## HfSn3O8 in Cm, neutral O vacancy (site 6 of 8), 36-atom cell, from the pure elements
PBEsol results
energy of formation: 3.94 eV

## Cu4 Ga8 Y1 in C2/m, no. 12, neutral interstitial C atom, 26-atom cell, from the pure elements
r2SCAN results
energy of formation: 2.22 eV

## Au4 Ba2 In3 Sb1 in P-4m2, no. 115, neutral Au-site vacancy (site 1 of 3), 30-atom cell, from the pure elements
r²SCAN+SOC results
remark: doubtful: it includes the strain energy of another functional's geometry
energy of formation: 0.77 eV

## Au1 Ca5 Zn4 in P4/mmm, no. 123, neutral Zn-site vacancy (site 1 of 2), 40-atom cell, from the pure elements
r2SCAN results
energy of formation: 0.75 eV

## Pt2 S2 Se4 Ta1 in P3m1, no. 156, neutral antisite S on the Se sublattice (site 2 of 4), 36-atom cell, from the pure elements
r²SCAN+rVV10 results
remark: doubtful: it includes the strain energy of another functional's geometry
energy of formation: -0.42 eV

## Y10In3Te3 in P-62m, neutral In-on-Te antisite, 32-atom cell, from the pure elements
PET-OMat-S (machine-learned potential) results
energy of formation: 1.42 eV

## Cl6 Cu2 Mo1, neutral Cu-site vacancy in a sheet, 36-atom cell, from the pure elements
PBEsol results
energy of formation: 0.12 eV

## Ge1 O4 Ti1 in Cm, no. 8, neutral O-site vacancy (site 1 of 8), 36-atom cell, from the pure elements
r²SCAN+rVV10 results
energy of formation: 4.55 eV